Calculated properties

rev-vdW-DF2 gives the reaction Mo(PF2)2(PF3)2* → Mo(PF2)2(PF3)* + PF3* on Mo(110) (remark: this method puts whole depositions too far uphill; a ligand is bound by another atom than usual) a reaction energy with each species adsorbed separately of -0.49 eV.